{"formula": "Al₂CoRh", "sg": "P4/mmm, #123", "xc": "PBE", "magnetization M [μ_B/atom]": 0.07}
{"formula": "Ba2VNbO6", "sg": "P4/mmm", "case": "-0.75% uniaxial strain along [001]", "xc": "PBEsol", "density of states within about 0.2 eV of the Fermi energy [states/eV per atom]": 0.294, "spin polarisation near the Fermi level [%]": 39.33, "strain energy per atom [meV/atom]": 0.686, "tension-positive uniaxial stress [GPa]": -1.983}